Simulation summary

compound  system  functional  remark  q (E_VBM ≤ EF ≤ E_CBM, In0.5Ga0.5As) [e]
H interstitial defect near the Al2O3–In0.5Ga0.5As(110) interface  0.1 Å into the In0.5Ga0.5As from interface 2, the lower (110) face of In0.5Ga0.5As against Al2O3, bonded to 1 As at charge +1, bonded to 1 Ga at charge -1  HSE06  one site in one model; shallow levels aren't counted; its depth differs with its charge  1